First-principles data

| Compound | Space group | Case | Theory | Remark | Result |
|---|---|---|---|---|---|
| tetragonal AgCuInGaSe₄ | I4̄ | Hg incorporated on the In sublattice (Hg_In), on 1 of 4 sublattice sites | DFT (PBEsol) | - | substitutional energy 1.09 eV |
| (100) tetragonal YNbAsO surface | P4/nmm | film 5.9 angstroms in thickness | TM | - | work function φ 3.63 eV |
| trigonal NaLiBe₂P₂ | P3̄m1 | - | r2SCAN meta-GGA | - | volume per atom 15.5 Å3/atom |
| monoclinic In₄Al₃P₄As₃ | Cm | Se incorporated on the As sublattice (Se_As) (site 2 of 3), on 1 of 9 sublattice sites | SevenNet-0 (machine-learned potential) | - | substitutional energy -0.49 eV |
| orthorhombic LiRuO₃ | Pnma | - | PBEsol+DMFT | - | maximum long-time d-shell magnetic moment in the paramagnetic phase 0.899 μB; largest instantaneous d-shell magnetic moment 1.877 μB; m*/m_band 2.029 |
| (112̄0) hexagonal BaAgP surface | P6₃/mmc | film 11.1 angstroms in thickness | DFT (PBEsol) | - | ionization energy 3.42 eV |
| Ca3ScCu4 | P4/mmm | - | DFT (PBEsol) | - | electronic DOS in a window of about ±0.4 eV centered on the Fermi energy 0.713 states/eV per atom |
| hexagonal Zr₆CoSn₂ | P6̄2m | neutral Zr vacancy (V_Zr) (14-fold site), 27-atom cell, μi = μi(pure element) | HSE06 hybrid DFT | doubtful: it includes the strain energy of another functional's geometry | ΔEf 3.43 eV |
| (010) orthorhombic TiMo surface | Pmmn | film 11.0 angstroms in thickness | WC | - | electronic DOS in a window of about ±0.2 eV centered on the Fermi energy 1.245 states/eV per atom |
| hexagonal Sc₆CrTe₂ | P6̄2m | I incorporated on the Te sublattice (I_Te), on 1 of 6 sublattice sites | r²SCAN+SOC | doubtful: it includes the strain energy of another functional's geometry | substitutional energy 1.47 eV |
| (100) tetragonal Ba₂Ag₂CoO₂Se₂ surface | I4/mmm | film 4.0 angstroms in thickness | DFT-LDA | - | electronic DOS in a window of about ±0.2 eV centered on the Fermi energy 0.539 states/eV per atom; spin polarization P close to the Fermi level -76.78 %; maximum site-projected spin moment 2.281 μB |
| tetragonal BeHg₃Te₄ | I4̄2m | - | r2SCAN meta-GGA | - | elastic stiffness constant C44 24.94 GPa; VRH Poisson's ratio 0.319; vL (polycrystal) 3.060 km s⁻¹; isotropic aggregate VS 1.578 km s⁻¹; θD from the mean sound velocity 166.2 K |
| (110) monoclinic Ta₂SnO₆ surface | C2/m | film 10.6 angstroms in thickness | r2SCAN meta-GGA | doubtful: the cells may differ in a second way, such as a distortion that only some of them made, so their differences needn't come from the stated change | E_surf 0.59 J m-2 |
| trigonal HfZrPtSe₆ | P3m1 | neutral Pt on the Se site (Pt_Se) (site 5 of 6), 36-atom cell, μi = μi(pure element) | rVV10 | - | ΔEf 1.45 eV |
| trigonal Zn₃S₂Se | P31m | Sb incorporated on the Zn sublattice (Sb_Zn) (next to 4 S), with 5.56% antimony | r2SCAN meta-GGA | - | cell spin magnetic moment 1 μB; maximum site-projected spin moment 0.309 μB |
| (112̄0) hexagonal BaAgSi surface | P6₃/mmc | film 8.7 angstroms in thickness | DFT-LDA | doubtful: it includes the strain energy of another functional's geometry | E_surf 0.98 J m-2 |